Simulation summary

Formula  Space group  System  Theory  Remark  Result
Zn3In2Se6  R3  Se vacancy, site 3a at 0 0 0.3  r²SCAN+rVV10 with HSE06 band edges  further charges may be stable  trap level E_t − E_v (2+/0) 1.02 eV; trap depth E_c − E_t (2+/0) 0.86 eV
Hf3ZrO8  P-1  Dy on Zr's site  r²SCAN with HSE06 band edges  -  emission bandwidth at room temperature for electron capture by a center of charge 0 0.62 eV
RuPSe  P21/c  interstitial H, in the growth that favours it most  r²SCAN with HSE06 band edges  further charges may be stable  formation energy (charge +1, Fermi level at VBM) 1.07 eV; formation energy (charge 0, Fermi level at VBM) 1.84 eV; formation energy (charge -1, Fermi level at VBM) 2.59 eV
Ga4SnO7  No. 31  F substituting for O, at (0.14, 0.18, 0.65) on the 4b Wyckoff position  HSE06 hybrid DFT  -  trap level E_t − E_v (+/-) 2.73 eV; trap depth E_c − E_t (+/-) 1.18 eV